compound & space group & method & result \\
\hline
CaAgScTe3 & C2/m, #12 & r²SCAN+rVV10 & number of electrons in occupied 4d states per Ag atom 9.9; normalized first moment of the occupied Ag 4d projected density of states about the VBM -4.59 eV; number of electrons in occupied 3d states per Sc atom 1.7; normalized first moment of the occupied Sc 3d projected density of states about the VBM -2.67 eV; number of electrons in occupied 5s states per Te atom 1.8; normalized first moment of the occupied Te 5s projected density of states about the VBM -11.30 eV \\
SrCa2SbN & P4/mmm & DFT (r2SCAN) & m_h (∥ ab) 0.55 m₀; hole effective mass along the c axis 0.15 m₀ \\